Computed values

Compound & Symmetry & Case & Method & Remark & Result \\
\hline
rutile germanium oxide & - & As on the Ge site adjacent to As on the Ge site, charge +1, spin 1/2, about C2v symmetry, nucleus: O with 3 Ge at 1.87 to 1.90 Å, 4.34 Å from the atom with the most spin, mean of 2 alike & DD-PBE0 on HSE06 geometries & this charge is never the stable one & isotropic ¹⁷O hyperfine constant A$_{iso}$ -18.2 MHz; anisotropic part b of the ¹⁷O hyperfine interaction (A∥ = a$_{iso}$ + 2b) -1.35 MHz; C$_{Q}$(¹⁷O) 8.03 MHz; Voronoi spin population of the atom 0.009 electrons \\
α-aluminium oxide & R$\bar{3}$c & Y on the Al site adjacent to Y on the Al site, charge -1, spin 1/2, about C1 symmetry, nucleus: O with 3 Al at 1.81 to 2.04 Å and 1 Y at 2.26 Å, 3.09 Å from the atom with the most spin & DD-PBE0 on HSE06 geometries & - & isotropic ¹⁷O hyperfine constant A$_{iso}$ -51.0 MHz; anisotropic part b of the ¹⁷O hyperfine interaction (A∥ = a$_{iso}$ + 2b) -3.41 MHz; C$_{Q}$(¹⁷O) 3.63 MHz; Voronoi spin population of the atom 0.057 electrons \\
HfZrO4 & Pc & Al on Hf's site next to interstitial H, polar orthorhombic phase, Hf and Zr in alternate (001) planes, charge -1, spin 1/2, about C1 symmetry, nucleus: O with 2 Hf at 2.03 to 2.16 Å and 1 Zr at 2.12 Å, 3.52 Å from the atom with the most spin & HSE & this charge is never the stable one & isotropic ¹⁷O hyperfine constant A$_{iso}$ -20.2 MHz; anisotropic part b of the ¹⁷O hyperfine interaction (A∥ = a$_{iso}$ + 2b) -3.14 MHz; C$_{Q}$(¹⁷O) 1.76 MHz; asymmetry parameter η 0.46; Voronoi spin population of the atom 0.046 electrons; integrated s spin density inside the atomic PAW sphere 0.002 electrons \\
rutile stannic oxide & - & In on the Sn site adjacent to In on the Sn site, charge +1, spin 3/2, about C1 symmetry, nucleus: O with 1 Sn at 2.13 Å and 2 In at 2.22 to 2.29 Å, with the most spin & PBEsol on HSE06 geometries & a lower, rearranged state exists; a state with opposed spins is lower; the ground state is unsure; not a gapped ground state in this method & isotropic ¹⁷O hyperfine constant A$_{iso}$ -7.78 MHz; anisotropic part b of the ¹⁷O hyperfine interaction (A∥ = a$_{iso}$ + 2b) -30.0 MHz; C$_{Q}$(¹⁷O) -7.38 MHz; Voronoi spin population of the atom 0.664 electrons \\
monoclinic zirconium oxide & P2$_{1}$/c & Sr on the Zr site adjacent to C on the O site, charge +1, spin 1/2, on the O site with 3 Zr at a mean 2.09 Å, about C1 symmetry, nucleus: O with 1 C at 1.35 Å, 2 Zr at 2.12 to 2.66 Å and 1 Sr at 2.34 Å, 1.35 Å from the atom with the most spin & r²SCAN on HSE06 geometries & this charge is never the stable one; in a test radical the isotropic part was over 25% off the all-electron value & isotropic ¹⁷O hyperfine constant A$_{iso}$ -21.4 MHz; anisotropic part b of the ¹⁷O hyperfine interaction (A∥ = a$_{iso}$ + 2b) -16.6 MHz \\
α-quartz SiO2 & P3221 & Sn on Si's site next to interstitial Na, charge 0, spin 1/2, about C1 symmetry, nucleus: O with 1 Si at 1.59 Å, 1 Sn at 2.03 Å and 1 Na at 2.19 Å, 2.03 Å from the atom with the most spin & HSE & - & isotropic ¹⁷O hyperfine constant A$_{iso}$ -23.2 MHz; anisotropic part b of the ¹⁷O hyperfine interaction (A∥ = a$_{iso}$ + 2b) -4.34 MHz; C$_{Q}$(¹⁷O) -5.10 MHz; asymmetry parameter η 0.36; Voronoi spin population of the atom 0.026 electrons; integrated s spin density inside the atomic PAW sphere 0.003 electrons \\
magnesia & - & B on the Mg site adjacent to B on the Mg site, charge +1, spin 1/2, about C2 symmetry, nucleus: O with 6 Mg at 2.01 to 2.15 Å, 4.04 Å from the atom with the most spin, mean of 2 alike & r²SCAN on HSE06 geometries & this charge is never the stable one; in a test radical the isotropic part was over 25% off the all-electron value & isotropic ¹⁷O hyperfine constant A$_{iso}$ -1.57 MHz; anisotropic part b of the ¹⁷O hyperfine interaction (A∥ = a$_{iso}$ + 2b) -0.41 MHz \\
cubic yttrium(III) oxide & - & Al on the Y site, charge -1, spin 1/2, on the Y site with 6 O at a mean 2.28 Å, about C1 symmetry, nucleus: O with 4 Y at 2.21 to 2.28 Å, 4.14 Å from the atom with the most spin & r²SCAN on HSE06 geometries & in a test radical the isotropic part was over 25% off the all-electron value & isotropic ¹⁷O hyperfine constant A$_{iso}$ -16.7 MHz; anisotropic part b of the ¹⁷O hyperfine interaction (A∥ = a$_{iso}$ + 2b) -3.31 MHz \\
monoclinic HfO2 & P21/c & Nb on Hf's site next to Sn on Hf's site, charge 0, spin 1/2, about C1 symmetry, nucleus: O with 1 Nb at 1.98 Å, 1 Hf at 2.09 Å and 1 Sn at 2.12 Å, 1.98 Å from the atom with the most spin & DD-PBE0 on HSE06 geometries & - & isotropic ¹⁷O hyperfine constant A$_{iso}$ 3.99 MHz; anisotropic part b of the ¹⁷O hyperfine interaction (A∥ = a$_{iso}$ + 2b) 1.67 MHz; Voronoi spin population of the atom 0.017 electrons \\
β-gallia & C2/m & Zr on the Ga site adjacent to Fe on the Ga site, charge +1, spin 5/2, on the Ga site with 6 O at a mean 2.00 Å and the Ga site with 6 O at a mean 2.00 Å, about C1 symmetry, nucleus: O with 1 Ga at 1.85 Å, 1 Fe at 2.01 Å and 1 Zr at 2.01 Å, 2.01 Å from the atom with the most spin & DD-PBE0 on HSE06 geometries & - & isotropic ¹⁷O hyperfine constant A$_{iso}$ -12.0 MHz; anisotropic part b of the ¹⁷O hyperfine interaction (A∥ = a$_{iso}$ + 2b) -2.17 MHz; C$_{Q}$(¹⁷O) -3.74 MHz; Voronoi spin population of the atom 0.101 electrons \\
A-type lanthanum(III) oxide & - & Y on the La site adjacent to Al on the La site, charge +1, spin 1/2, about C1 symmetry, nucleus: O with 1 O at 2.47 Å, 1 Y at 2.47 Å and 4 La at 2.58 to 3.17 Å, with the most spin & DD-PBE0 on HSE06 geometries & a lower, rearranged state exists & isotropic ¹⁷O hyperfine constant A$_{iso}$ -40.6 MHz; anisotropic part b of the ¹⁷O hyperfine interaction (A∥ = a$_{iso}$ + 2b) -113 MHz; C$_{Q}$(¹⁷O) -13.3 MHz; Voronoi spin population of the atom 0.767 electrons \\